GGA-PBE gives InGaSb2 [P3m1] (remark: without LO-TO splitting) a top zone-centre optical mode of 195 cm⁻¹.
Experimentally, In0.5Al0.5N (alloy, wurtzite, P63mc) has an optical gap of 2.56 eV (film, sputtered on sapphire, degenerate n-type 10^20-10^21 cm-3, Burstein-Moss shifted). GGA-PBE gives trigonal ordered In₀.₅Al₀.₅N [P3m1, No. 156] (6 GPa) a calculated E_gap of 0.99 eV.
GGA-PBEsol gives monoclinic PNbSb₂O₁₀ [Pm, No. 6] a density of 4.490 g/cc, an average nearest-neighbor distance of 1.806 Å, a unit-cell parameter a of 6.581 Å, a b lattice parameter of 3.399 Å, a lattice parameter c of 8.945 Å and a cell angle beta (conventional cell) of 102.8 deg.
GGA-PBEsol gives hexagonal close-packed Ru ((0001) in-plane biaxial strain of +1%) a near-Fermi-level density of states (DOS, window half-width ≈ 0.2 eV) of 0.803 states/eV per atom, an average Fermi velocity of 6.493 10⁵ m/s, an energy relative to the unstrained structure of 5.541 meV/atom and an average in-plane normal stress (+ tensile, − compressive) of 6.787 GPa.